First-principles data

PBEsol gives Mn2Ni5Si [Pbam] a density of states N(E) averaged over approximately EF ± 0.4 eV of 0.615 states/eV per atom, a spin polarization P close to the Fermi level of -16.55 % and a largest single-site spin moment (m_max) of 3.304 Bohr magnetons.
HSE06 predicts that tetragonal Ta2Ag9Ni [P4/mmm, #123] (cell parameters taken from Ta2Pt9Ni) has a density of states N(E) averaged over approximately EF ± 0.4 eV of 0.434 states/eV per atom and a spin polarization P close to the Fermi level of -9.67 %.
r2SCAN predicts that trigonal Pb2AlGaSn2H2 [P3m1, #156] has a density of states N(E) averaged over approximately EF ± 0.4 eV of 0.196 states/eV per atom.
PBEsol predicts that monoclinic W2Te [C2/m, #12] has a density of states N(E) averaged over approximately EF ± 0.4 eV of 0.557 states/eV per atom.